| Compound | Space group | System | Theory | Remark | Result | measured |
|---|---|---|---|---|---|---|
| La2Rh4ZnGe3 | P-4m2 | neutral Rh-on-Ge antisite (5-fold site), 30-atom cell | GGA-PBEsol | - | near-Fermi-level density of states (DOS, window half-width ≈ 0.4 eV) 0.598 states/eV per atom | - |
| Ta$_2$Co | I4/mcm | cadmium-on-tantalum substitution (Cd$_\text{Ta}$), 1 out of 16 | HSE | - | substitution energy 1.58 eV | - |
| TiSiO4 | P-421m | neutral O interstitial, 48-atom cell | r2SCAN0 | - | computed width of the largest electronic gap close to E$_F$ 4.681 eV; computed E$_{gap}$ (HOMO-LUMO) 4.681 eV | - |
| Ca$_5$Ge$_3$ | I4/mcm | - | r²SCAN | - | lattice parameter a 7.692 Å; c-axis length 14.80 Å | a = 7.74, c = 14.66 Å (Cr5B3 type, single crystal) |
| YSbS$_3$ | P2$_1$/m | - | PET-OMAD-S (machine-learned potential) | - | volume per atom 22.3 Å³/atom | - |
| BaCrO$_4$ | Cmcm | (001) facet, d$_{slab}$ = 7.9 Å | r²SCAN | - | surface energy per unit area 0.26 J/m² | - |
| Mg$_4$AgIn$_5$ | P4/mmm | - | WC | - | near-Fermi-level density of states (DOS, window half-width ≈ 0.4 eV) 0.376 states/eV per atom | - |
| CsCu$_2$Cl$_2$I | P2$_1$/m | (100) facet, d$_{slab}$ = 7.1 Å | HSE | - | EA 1.83 eV | - |
| V$_2$SiO$_5$ | I4$_1$/amd | cadmium-on-vanadium substitution (Cd$_\text{V}$), 1 out of 8 | TASK | - | total magnetic moment per cell 13 Bohr magnetons; maximum local spin moment 2.109 Bohr magnetons | - |
| AuInSb | P3m1 | neutral vacant gold site (Va$_\text{Au}$), 27 atoms/cell | GGA-PBEsol | - | near-Fermi-level density of states (DOS, window half-width ≈ 0.4 eV) 0.487 states/eV per atom | - |
| Hf$_3$Zr$_2$N$_4$ | C2/m | (110) facet, d$_{slab}$ = 12.1 Å | r²SCAN | - | ⟨d$_{NN}$⟩ 2.158 Å; film thickness measured between the outermost atomic centers 11.36 Å; smallest interatomic separation 1.992 Å | - |
| Tl2HgBr4 | C2/m | - | r²SCAN | - | harmonic mean of the directional hole effective masses 0.940 mₑ | - |
| RhCo3Ni2Al6 | Fmmm | Fe substituting for Ni, 1 in 4 | r2SCAN+rVV10 | doubtful | near-Fermi-level density of states (DOS, window half-width ≈ 0.4 eV) 0.268 states/eV per atom; spin polarization P close to the Fermi level 20.70 %; total magnetic moment per cell 3.144 Bohr magnetons; maximum local spin moment 1.047 Bohr magnetons | - |
| Ag$_2$AuSn | Cmcm | - | r²SCAN | doubtful: the cell and its end members may not have kept one structure | mixing enthalpy with respect to Cmcm Au$_3$Sn and Cmcm Ag$_3$Sn -18.49 meV/atom | - |
| Ga$_3$AlP$_2$Sb$_2$ | Pm | - | MVS | - | computed width of the largest electronic gap close to E$_F$ 0.799 eV; computed E$_{gap}$ (HOMO-LUMO) 0.799 eV | - |
| Na$_4$AgCl$_5$ | R$\bar{3}$m | (11$\bar{2}$0) facet, d$_{slab}$ = 4.0 Å | HSE | - | ionization energy 6.52 eV | - |
| Hf$_2$TiIrO$_8$ | Cmm2 | - | GGA-PBEsol | - | total magnetic moment per atom 0.01 μB per atom | - |
| Hf$_2$IrSi$_2$ | C2/m | bismuth-on-silicon substitution (Bi$_\text{Si}$), 1 out of 12 | HSE | - | substitution energy 4.07 eV | - |
| Ag$_2$HgSiSeTe$_3$ | Cm | - | GGA-PBEsol | - | volume per atom 29.0 Å³/atom | - |
| ThSe$_2$Cl$_2$ | C2/m | 2D slab, 2L | r2SCAN+D3(BJ) | - | ⟨d$_{NN}$⟩ 2.615 Å; thickness d from the bottommost to the topmost atom 10.87 Å; average spacing between neighboring layers 6.403 Å | - |
| Nb$_2$Mo$_4$IrRh | Pm | - | HSE | - | near-Fermi-level density of states (DOS, window half-width ≈ 0.4 eV) 0.791 states/eV per atom | - |
| Pt$_2$NiAl$_3$ | R3m | neutral vacant platinum site (Va$_\text{Pt}$) (next to 5 Al and 3 Ni), 24 atoms/cell | r²SCAN | - | near-Fermi-level density of states (DOS, window half-width ≈ 0.4 eV) 0.519 states/eV per atom | - |
| CaAuZn$_2$Ge | I4mm | neutral antisite germanium on the gold sublattice (Ge$_\text{Au}$), 25 atoms/cell | revTPSS | - | near-Fermi-level density of states (DOS, window half-width ≈ 0.4 eV) 0.310 states/eV per atom | - |
| CoCrAs2 | Pmn21 | (100) surface, 5.2 Å film | r2SCAN+rVV10 | - | near-Fermi-level density of states (DOS, window half-width ≈ 0.4 eV) 0.503 states/eV per atom; spin polarization P close to the Fermi level 15.48 %; maximum local spin moment 3.317 Bohr magnetons | - |